Compound  Space group  Case  Functional  Remark  EA [eV]  measured
GeBiSbTe₃Se  -  atomically thin sheet  PBEsol  -  4.43  -
ilmenite magnesium metastannate  -  (0001) surface plane, 9.4-Å-thick slab  PBEsol  -  3.13  -
monoclinic zinc tin trioxide  C2/m  (001) surface plane, 18.0-Å-thick slab  optB88-vdW  -  6.55  -
germanium(II) telluride  -  (11-20) surface slab, ~8 Å thick  LDA  -  4.31  -
trigonal AlGaNAs  P3m1  (11-20) surface plane, 3.5-Å-thick slab  PBEsol  -  3.21  -
wurtzite indium mononitride  -  (11-20) surface plane, 3.5-Å-thick slab  PBE  -  4.48  InN (P63mc): electron affinity 5.8 eV
B1 magnesium telluride  -  (001) surface plane, 9.0-Å-thick slab  PBE  -  4.52  -
rutile germanium(IV) oxide  P4₂/mnm  (101) surface plane, 4.8-Å-thick slab  PBEsol  -  4.86  -
rhombohedral ordered Si₀.₅Ge₀.₂₅Sn₀.₂₅  R3m  (11-20) surface plane, 4.1-Å-thick slab passivated with hydrogen  LDA  -  3.11  -
alpha-quartz beryllium difluoride  P3₁21  (0001) surface plane, 5.2-Å-thick slab  LDA  -  2.72  -
silicon(IV) oxide  -  (001) surface slab, thickness ≈ 9 Å, Te substituted for the outermost O  HSEsol  -  3.89  -
Mg2ZnO3  C2/m  (001) surface, 5.7 Å film  vdW-DF-C09  -  3.53  -
monoclinic ordered MoTe₁.₅S₀.₅  Cm  atomically thin sheet, 2L  HSE06@PBE  doubtful  4.18  -
zinc blende boron monophosphide  -  (110) surface plane, 11.2-Å-thick slab  r2SCAN+D3(BJ)  -  5.27  -
trigonal B₂PSb  P3m1  (11-20) surface plane, 6.9-Å-thick slab  HSE03  -  4.08  -
CuPt-ordered In₀.₅Ga₀.₅Sb  -  (11-20) surface plane, 6.7-Å-thick slab  LDA  -  4.73  -
monoclinic magnesium metasilicate  C2/m  (100) surface plane, 15.5-Å-thick slab  LDA  -  3.68  -
Sn2Ge6S3Se5  -  sheet  r2SCAN  doubtful: it relaxed to a cell whose proportions differ from the given one's by over 8%  3.64  -
hexagonal NbSiC₂  P6₃mc  (11-20) surface plane, 6.4-Å-thick slab  PBEsol  -  3.70  -
zinc blende aluminium arsenide  F-43m  (110) surface plane, 8.1-Å-thick slab  PBE0@PBE  -  3.69  AlAs (zincblende, F-43m): electron affinity 3.5 eV (298 K)
monoclinic ordered Ga₀.₄Al₀.₆As  Cm  (11-20) surface plane, 6.0-Å-thick slab  PBEsol  -  5.04  -
double perovskite InAgCs₂F₆  -  (110) surface plane, 9.6-Å-thick slab  PBEsol  -  3.91  -
GeSb2Se2Te2  -  sheet  LAK  doubtful  5.38  -
orthorhombic ordered Sc₀.₆Al₀.₄N  Immm  (010) surface plane, 8.9-Å-thick slab  PBE  -  3.01  -